Relaxed structures from a DFT study of interstitial O at the As core of the Frank partial of vacancy type in GaAs (F-43m)

They can include metastable forms and reference structures, such as a clean host or a free molecule. Learned potentials proposed many of the starting structures, and made any amorphous part.

The defect in the dipole's cell (As308Ga308O, charge +1, net moment 1 μB), relaxed in r2SCAN:
617
Lattice="21.3215 -21.2769 -1.8854 20.0624 21.2769 1.9412 0 0 16.0337" pbc="T T T"
Ga 10.274 -3.614 -0.056
Ga 26.285 -11.04 0.034
As 26.291 -8.583 0.036
Ga 21.701 -7.754 0.048
Ga 28.537 -7.615 0.014
As 33.072 -7.468 0.044
Ga 14.813 -7.384 0.037
Ga 7.865 -6.64 0.036
As 21.712 -5.309 0.045
As 28.514 -5.207 0.026
As 14.844 -4.948 0.025
Ga 24.012 -4.544 0.04
Ga 17.191 -4.327 0.049
As 7.912 -4.17 0.02
Ga 30.558 -3.883 0.04
Ga 3.351 -2.957 0.027
As 24.108 -2.11 0.036
Ga 29.548 -1.699 0.038
Ga 26.371 -1.224 0.023
As 3.492 -0.472 0.04
As 37.71 -0.356 0.05
As 19.104 -18.343 0.09
Ga 21.49 -17.579 0.094
As 21.582 -15.117 0.072
Ga 23.938 -14.337 0.062
Ga 16.945 -14.1 0.072
As 23.967 -11.874 0.051
As 17.001 -11.635 0.06
Ga 19.346 -10.949 0.059
Ga 12.431 -10.402 0.07
As 19.38 -8.499 0.052
As 12.446 -7.946 0.075
Ga 35.274 -6.266 0.06
As 35.281 -3.739 0.055
Ga 37.639 -2.852 0.058
As 17.244 -1.906 0.065
Ga 19.561 -1.171 0.057
Ga 12.695 -0.577 0.05
As 12.586 1.751 0.85
O 10.493 4.274 1.824
Ga 9.511 7.487 1.79
As 7.37 6.176 1.949
As 9.553 9.971 1.892
Ga 11.685 11.316 1.931
Ga 27.457 -14.286 2.038
As 27.473 -11.787 2.044
Ga 29.688 -10.63 2.012
As 29.764 -8.167 2.032
Ga 25.151 -7.766 2.041
As 8.959 -7.567 2.047
Ga 11.309 -6.968 2.05
Ga 31.894 -6.786 2.046
As 25.154 -5.315 2.041
As 11.323 -4.482 2.045
Ga 20.613 -4.455 2.05
Ga 27.412 -4.386 2.029
As 31.891 -4.277 2.045
Ga 13.731 -4.12 2.034
As 4.503 -3.837 2.028
Ga 6.89 -3.171 2.025
As 20.696 -2.018 2.046
As 27.731 -1.956 2.031
As 13.708 -1.723 2.018
Ga 23.004 -1.249 2.043
As 7.165 -0.659 2.011
As 34.067 -0.307 2.042
Ga 4.81 0.326 2.015
Ga 31.877 0.993 2.031
As 23 1.178 2.037
Ga 25.308 1.954 2.031
As 5.005 2.823 2.014
As 32.158 3.476 2.022
Ga 7.45 3.614 2.007
Ga 34.542 4.031 2.023
As 25.307 4.361 2.026
Ga 27.652 4.929 2.021
Ga 20.825 5.306 2.032
As 34.652 6.518 2.01
As 27.728 7.362 2.006
As 14.087 7.69 1.956
As 20.847 7.744 2.001
Ga 30.107 7.865 2.006
Ga 23.164 8.481 2.002
Ga 16.343 8.597 1.981
As 30.126 10.323 1.995
As 23.189 10.924 1.985
As 16.311 11.035 1.965
Ga 25.53 11.605 1.989
Ga 18.618 11.871 1.972
As 25.563 14.052 1.975
As 18.638 14.325 1.961
Ga 20.978 15.105 1.967
As 21.043 17.564 1.958
As 22.683 -18.406 2.099
Ga 17.935 -17.489 2.092
As 25.119 -15.148 2.067
As 18.061 -15.01 2.077
Ga 20.421 -14.276 2.075
As 20.478 -11.813 2.063
As 13.548 -11.335 2.063
Ga 22.813 -11.043 2.056
Ga 15.9 -10.717 2.062
As 22.841 -8.586 2.051
As 15.924 -8.266 2.052
Ga 18.271 -7.624 2.055
As 18.299 -5.187 2.051
Ga 34.056 -2.935 2.051
Ga 16.087 -1.083 2.059
Ga 38.949 0.455 2.051
As 16.263 1.311 2.068
Ga 18.531 2.095 2.053
As 18.53 4.525 2.051
Ga 14.037 5.308 2.147
As 11.672 4.811 3.014
As 12.764 1.486 3.39
As 10.834 7.005 3.793
As 19.968 20.877 3.948
Ga 26.273 -11.037 4.049
As 26.283 -8.579 4.049
As 12.45 -7.939 4.031
Ga 28.516 -7.584 4.03
As 28.502 -5.186 4.039
Ga 24.017 -4.546 4.048
Ga 30.556 -3.879 4.045
Ga 3.353 -2.958 4.024
As 17.262 -1.914 4.038
Ga 29.546 -1.697 4.019
Ga 19.575 -1.171 4.042
Ga 26.374 -1.23 4.047
As 3.502 -0.473 3.994
Ga 1.161 0.399 3.993
As 30.537 0.5 4.04
Ga 35.359 0.516 4.037
As 26.403 1.15 4.047
Ga 21.883 2.02 4.041
Ga 15.066 2.105 4.006
As 35.616 3.047 4.031
Ga 3.755 3.65 3.984
As 28.739 4.119 4.044
As 21.922 4.454 4.038
Ga 31.126 4.48 4.038
Ga 24.23 5.195 4.045
As 31.213 6.938 4.016
Ga 33.576 7.481 4.016
As 24.277 7.624 4.005
As 17.441 7.783 4.003
Ga 12.918 8.32 3.962
Ga 26.617 8.277 3.989
Ga 19.743 8.59 4.008
As 12.9 10.738 3.956
As 26.644 10.711 3.986
As 19.751 11.036 3.983
Ga 29.018 11.249 3.996
Ga 15.141 11.786 3.97
Ga 22.079 11.798 3.987
As 15.152 14.258 3.956
As 22.12 14.253 3.974
Ga 24.473 14.967 3.981
Ga 17.47 15.134 3.963
As 17.504 17.601 3.952
Ga 19.871 18.401 3.958
As 19.106 -18.342 4.099
Ga 21.492 -17.581 4.101
As 21.579 -15.118 4.082
Ga 23.934 -14.339 4.073
Ga 16.943 -14.105 4.078
As 23.96 -11.875 4.063
As 17 -11.639 4.067
Ga 19.346 -10.95 4.067
Ga 12.438 -10.394 4.052
As 19.381 -8.499 4.06
Ga 21.704 -7.755 4.056
As 33.07 -7.455 4.058
Ga 14.817 -7.383 4.062
Ga 7.858 -6.642 4.052
Ga 35.275 -6.258 4.068
As 21.715 -5.31 4.053
As 14.847 -4.947 4.053
Ga 17.197 -4.334 4.057
As 7.898 -4.168 4.053
As 35.28 -3.733 4.056
Ga 37.638 -2.849 4.066
As 24.109 -2.112 4.05
Ga 12.702 -0.821 4.075
As 37.708 -0.353 4.054
Ga 8.242 0.096 4.137
As 19.588 1.26 4.07
As 8.573 2.596 4.081
As 15.174 4.497 4.117
Ga 17.447 5.353 4.065
Ga 10.267 -3.66 4.152
Ga 11.043 2.908 4.466
As 10.35 -1.239 4.783
Ga 28.617 1.829 4.801
As 7.337 6.165 5.916
Ga 9.508 7.411 5.851
As 9.571 9.93 5.871
As 27.479 -11.794 6.048
Ga 29.692 -10.63 5.988
As 29.765 -8.163 6.023
As 4.468 -3.849 6.037
As 27.752 -1.953 6.048
Ga 4.663 0.341 6.024
Ga 31.935 0.873 6.041
As 22.951 1.168 6.05
Ga 25.23 1.913 6.042
As 4.948 2.826 5.999
As 32.154 3.413 6.03
Ga 7.365 3.613 6.024
Ga 34.526 4.022 6.033
As 25.347 4.342 6.031
Ga 27.677 5.063 6.026
Ga 20.831 5.298 6.047
As 34.649 6.511 6.023
As 14.004 7.508 5.983
As 27.714 7.459 6.013
As 20.867 7.739 6.006
Ga 30.11 7.883 6.014
Ga 16.264 8.516 6.005
Ga 23.18 8.485 6.008
As 30.134 10.336 6.003
As 23.193 10.925 5.993
As 16.286 10.978 5.978
Ga 11.678 11.333 5.952
Ga 25.537 11.585 5.997
Ga 18.597 11.844 5.985
As 25.562 14.038 5.987
As 18.628 14.307 5.97
Ga 20.971 15.097 5.974
As 21.043 17.559 5.962
As 22.683 -18.404 6.111
Ga 17.931 -17.488 6.098
As 25.126 -15.144 6.08
As 18.058 -15.008 6.086
Ga 20.418 -14.274 6.083
Ga 27.475 -14.299 6.06
As 20.476 -11.811 6.073
As 13.538 -11.315 6.071
Ga 22.81 -11.04 6.067
Ga 15.898 -10.729 6.072
As 22.841 -8.583 6.062
As 15.925 -8.283 6.063
Ga 25.15 -7.761 6.055
As 8.973 -7.577 6.053
Ga 18.27 -7.63 6.065
Ga 11.359 -7.101 6.064
Ga 31.888 -6.768 6.054
As 25.155 -5.311 6.054
As 18.296 -5.195 6.062
As 11.413 -4.672 6.062
Ga 20.609 -4.462 6.058
Ga 27.414 -4.382 6.05
As 31.887 -4.26 6.055
Ga 13.756 -4.052 6.059
Ga 6.835 -3.174 6.056
Ga 34.07 -2.946 6.061
As 20.669 -2.026 6.058
As 13.886 -1.612 6.052
Ga 22.982 -1.26 6.052
Ga 16.23 -1.053 6.061
As 6.923 -0.64 6.076
As 34.127 -0.335 6.05
Ga 38.957 0.454 6.058
As 16.124 1.354 6.082
Ga 18.445 2.109 6.06
As 18.531 4.536 6.079
Ga 13.996 5.055 6.166
As 12.095 3.456 6.633
As 10.372 -1.208 7.308
Ga 28.618 1.832 7.274
As 10.675 6.911 7.88
Ga 28.534 -7.608 8.046
As 7.914 -4.176 8.038
Ga 10.277 -3.638 7.966
Ga 3.351 -2.956 8.042
Ga 26.373 -1.225 8.041
Ga 12.71 -0.676 7.975
Ga 8.33 0.204 7.956
Ga 1.154 0.4 8.03
As 30.535 0.501 8.04
As 26.405 1.155 8.037
As 35.615 3.045 8.037
Ga 3.756 3.658 8.001
As 28.738 4.126 8.014
As 21.935 4.451 8.047
Ga 31.127 4.481 8.019
Ga 24.238 5.193 8.02
As 31.213 6.939 8.017
Ga 33.573 7.495 8.021
As 24.276 7.623 8.018
As 17.469 7.792 8.001
Ga 12.835 8.213 7.968
Ga 26.616 8.274 8.035
Ga 19.764 8.594 8.003
As 12.873 10.669 7.953
As 26.641 10.706 8.012
As 19.758 11.038 7.99
Ga 29.013 11.244 8.006
Ga 15.114 11.761 7.971
Ga 22.082 11.797 7.995
As 15.142 14.245 7.961
As 22.114 14.25 7.982
Ga 24.463 14.958 7.985
Ga 17.464 15.129 7.969
As 17.504 17.6 7.958
Ga 19.877 18.403 7.964
As 19.992 20.881 7.952
As 19.097 -18.342 8.104
Ga 21.479 -17.577 8.104
As 21.578 -15.115 8.088
Ga 23.933 -14.332 8.082
Ga 16.946 -14.1 8.09
As 23.964 -11.871 8.07
As 17.002 -11.634 8.081
Ga 26.28 -11.035 8.057
Ga 19.347 -10.948 8.078
Ga 12.432 -10.405 8.088
As 26.289 -8.579 8.057
As 19.381 -8.498 8.071
As 12.448 -7.949 8.095
Ga 21.703 -7.754 8.067
As 33.068 -7.451 8.06
Ga 14.816 -7.392 8.064
Ga 7.866 -6.647 8.053
Ga 35.274 -6.259 8.077
As 21.713 -5.308 8.064
As 28.511 -5.202 8.051
As 14.851 -4.957 8.056
Ga 24.014 -4.544 8.058
Ga 17.199 -4.335 8.067
Ga 30.556 -3.879 8.063
As 35.28 -3.735 8.072
Ga 37.638 -2.851 8.074
As 24.109 -2.11 8.055
As 17.258 -1.915 8.087
Ga 29.546 -1.696 8.059
Ga 19.573 -1.175 8.076
As 3.492 -0.47 8.05
As 37.708 -0.355 8.064
Ga 35.359 0.514 8.062
As 19.583 1.257 8.052
Ga 21.881 2.017 8.058
As 8.557 2.847 8.066
Ga 17.453 5.37 8.1
Ga 15.116 2.107 8.183
As 15.19 4.514 8.188
Ga 10.612 4.457 8.285
As 12.741 1.702 8.578
Ga 9.441 7.599 9.844
As 9.52 10.05 9.913
Ga 11.682 11.341 9.947
Ga 13.73 -4.089 10.047
As 4.502 -3.836 10.043
Ga 6.89 -3.172 10.039
As 13.698 -1.677 10.033
As 7.164 -0.654 10.024
Ga 4.8 0.318 10.029
Ga 31.876 0.994 10.048
As 4.942 2.821 10.027
As 32.158 3.477 10.039
Ga 7.332 3.621 10.044
Ga 34.542 4.032 10.04
As 25.307 4.362 10.045
Ga 27.652 4.929 10.04
As 7.342 6.196 9.97
As 34.652 6.518 10.027
As 27.729 7.362 10.024
As 14.1 7.661 9.962
As 20.859 7.745 10.019
Ga 30.107 7.864 10.024
Ga 23.172 8.484 10.019
Ga 16.35 8.591 9.995
As 30.127 10.321 10.012
As 23.193 10.926 10.003
As 16.311 11.03 9.979
Ga 25.532 11.605 10.006
Ga 18.619 11.87 9.989
As 25.564 14.052 9.992
As 18.638 14.324 9.977
Ga 20.979 15.106 9.984
As 21.043 17.565 9.974
As 22.657 -18.407 10.113
Ga 17.935 -17.49 10.111
As 25.113 -15.144 10.089
As 18.061 -15.011 10.095
Ga 20.421 -14.277 10.095
Ga 27.453 -14.28 10.075
As 20.478 -11.813 10.083
As 27.469 -11.783 10.069
As 13.548 -11.335 10.082
Ga 22.813 -11.043 10.077
Ga 15.9 -10.715 10.084
Ga 29.684 -10.626 10.063
As 22.841 -8.586 10.07
As 15.924 -8.263 10.079
As 29.762 -8.164 10.066
Ga 25.15 -7.765 10.063
As 8.963 -7.566 10.064
Ga 18.272 -7.623 10.075
Ga 11.313 -6.964 10.069
Ga 31.893 -6.785 10.071
As 25.153 -5.315 10.062
As 18.298 -5.185 10.076
As 11.327 -4.476 10.069
Ga 20.613 -4.454 10.07
Ga 27.412 -4.385 10.055
As 31.891 -4.276 10.066
Ga 34.056 -2.935 10.07
As 20.695 -2.017 10.072
As 27.731 -1.954 10.055
Ga 23.003 -1.248 10.064
Ga 16.093 -1.087 10.073
As 34.067 -0.307 10.059
Ga 38.946 0.454 10.066
As 22.999 1.179 10.064
As 16.283 1.302 10.119
Ga 25.307 1.955 10.053
Ga 18.549 2.095 10.082
As 18.568 4.523 10.08
Ga 20.854 5.308 10.055
Ga 14.005 5.274 10.179
As 11.564 4.801 10.61
As 12.706 1.565 11.288
As 10.836 6.925 11.712
Ga 12.902 8.296 11.941
Ga 3.347 -2.964 12.039
Ga 29.547 -1.698 12.04
As 3.489 -0.48 12.006
Ga 1.152 0.396 12.007
Ga 15.012 2.121 12.014
As 8.512 2.609 12.05
As 35.617 3.047 12.049
Ga 3.712 3.657 12.004
As 31.213 6.938 12.034
Ga 33.577 7.481 12.034
As 24.279 7.625 12.025
As 17.45 7.782 12.015
Ga 26.618 8.278 12.008
Ga 19.747 8.59 12.023
As 12.893 10.722 11.956
As 26.646 10.712 12.004
As 19.753 11.037 11.999
Ga 29.021 11.25 12.014
Ga 15.134 11.778 11.981
Ga 22.08 11.799 12.004
As 15.149 14.252 11.969
As 22.121 14.254 11.991
Ga 24.475 14.967 11.998
Ga 17.467 15.131 11.979
As 17.501 17.599 11.967
Ga 19.869 18.399 11.973
As 19.964 20.876 11.96
As 19.104 -18.344 12.12
Ga 21.489 -17.582 12.127
As 21.579 -15.119 12.103
Ga 23.933 -14.341 12.098
Ga 16.943 -14.106 12.097
As 23.961 -11.877 12.084
As 17.001 -11.64 12.085
Ga 26.273 -11.038 12.075
Ga 19.346 -10.95 12.086
Ga 12.439 -10.39 12.07
As 26.283 -8.58 12.071
As 19.381 -8.499 12.079
As 12.45 -7.934 12.05
Ga 21.703 -7.755 12.075
Ga 28.517 -7.587 12.062
As 33.075 -7.471 12.073
Ga 14.811 -7.357 12.081
Ga 7.861 -6.638 12.068
Ga 35.275 -6.264 12.084
As 21.714 -5.31 12.073
As 28.503 -5.188 12.064
As 14.834 -4.913 12.078
Ga 24.015 -4.545 12.067
Ga 17.191 -4.325 12.079
As 7.901 -4.164 12.066
Ga 30.557 -3.881 12.068
As 35.281 -3.738 12.072
Ga 37.638 -2.85 12.083
As 24.108 -2.111 12.07
As 17.246 -1.905 12.068
Ga 19.563 -1.167 12.064
Ga 26.372 -1.228 12.066
Ga 12.683 -0.726 12.087
As 37.708 -0.354 12.07
Ga 8.229 0.102 12.148
As 30.538 0.499 12.057
Ga 35.359 0.514 12.055
As 26.404 1.152 12.067
As 19.575 1.264 12.111
Ga 21.875 2.02 12.07
As 28.739 4.119 12.063
As 15.186 4.506 12.124
As 21.927 4.454 12.068
Ga 31.127 4.48 12.056
Ga 24.233 5.195 12.068
Ga 17.451 5.353 12.072
Ga 10.268 -3.636 12.173
Ga 10.97 3.089 12.228
As 10.344 -1.208 12.803
Ga 28.619 1.829 12.819
As 7.351 6.142 13.933
Ga 9.581 7.313 13.877
As 9.603 9.86 13.877
Ga 29.724 -10.683 14.005
As 29.778 -8.202 14.037
Ga 4.645 0.33 14.036
As 4.901 2.815 13.999
As 32.155 3.412 14.048
Ga 7.295 3.59 14.001
Ga 27.678 5.064 14.046
As 34.65 6.51 14.041
As 14.001 7.521 13.964
As 27.715 7.46 14.032
As 20.861 7.737 14.025
Ga 30.111 7.885 14.032
Ga 16.258 8.517 14.006
Ga 23.175 8.483 14.026
As 30.135 10.339 14.021
As 23.192 10.924 14.01
As 16.284 10.979 13.989
Ga 11.685 11.31 13.962
Ga 25.536 11.586 14.014
Ga 18.594 11.844 13.999
As 25.564 14.04 14.004
As 18.627 14.305 13.985
Ga 20.969 15.095 13.991
As 21.038 17.557 13.978
As 22.692 -18.406 14.135
Ga 17.933 -17.49 14.119
As 25.137 -15.151 14.098
As 18.059 -15.01 14.104
Ga 20.417 -14.276 14.103
Ga 27.493 -14.315 14.077
As 20.476 -11.813 14.091
As 27.491 -11.808 14.065
As 13.538 -11.314 14.088
Ga 22.809 -11.042 14.085
Ga 15.897 -10.724 14.085
As 22.84 -8.584 14.079
As 15.922 -8.277 14.074
Ga 25.148 -7.761 14.073
As 8.974 -7.572 14.071
Ga 18.268 -7.627 14.082
Ga 11.358 -7.089 14.08
Ga 31.893 -6.788 14.07
As 25.154 -5.311 14.071
As 18.292 -5.192 14.08
As 11.408 -4.659 14.079
Ga 20.605 -4.459 14.075
Ga 27.412 -4.378 14.068
As 31.892 -4.275 14.071
Ga 13.737 -3.99 14.082
As 4.459 -3.856 14.052
Ga 6.824 -3.183 14.065
Ga 34.072 -2.953 14.077
As 20.663 -2.025 14.076
As 27.75 -1.951 14.065
As 13.839 -1.535 14.1
Ga 22.976 -1.259 14.07
Ga 16.196 -1.028 14.083
As 6.898 -0.66 14.071
As 34.128 -0.339 14.068
Ga 38.957 0.452 14.076
Ga 31.937 0.872 14.058
As 22.952 1.168 14.07
As 16.044 1.376 14.126
Ga 25.231 1.915 14.061
Ga 18.385 2.112 14.087
Ga 34.527 4.021 14.051
As 25.349 4.343 14.053
As 18.509 4.538 14.1
Ga 13.892 5.073 14.096
Ga 20.814 5.296 14.069
As 12.134 3.359 14.324
As 10.373 -1.182 15.33
Ga 28.621 1.831 15.291
Ga 8.296 0.169 15.944
As 10.788 6.762 15.892
As 8.487 2.749 15.978
Ga 3.771 3.65 16.036
As 28.74 4.125 16.032
Ga 10.606 4.185 15.998
Ga 31.129 4.481 16.036
Ga 24.231 5.193 16.038
As 31.213 6.94 16.034
Ga 33.573 7.496 16.038
As 24.273 7.623 16.035
As 17.444 7.784 16.014
Ga 12.841 8.201 15.96
Ga 19.743 8.585 16.018
As 12.879 10.66 15.968
As 26.641 10.708 16.029
As 19.749 11.031 16.005
Ga 29.013 11.248 16.024
Ga 15.114 11.758 15.985
Ga 22.075 11.791 16.011
As 15.143 14.242 15.977
As 22.108 14.244 15.998
Ga 24.457 14.953 16.002
Ga 17.464 15.128 15.986
As 17.504 17.599 15.975
Ga 19.876 18.402 15.982
As 19.991 20.88 15.972
Ga 1.157 0.399 16.051
As 30.537 0.499 16.057
Ga 35.36 0.512 16.08
As 26.408 1.155 16.052
As 19.567 1.26 16.06
Ga 21.868 2.018 16.07
As 35.616 3.044 16.056
As 15.094 4.515 16.147
As 21.924 4.451 16.066
Ga 17.38 5.357 16.105
Ga 26.614 8.275 16.052
Ga 14.946 2.106 16.234
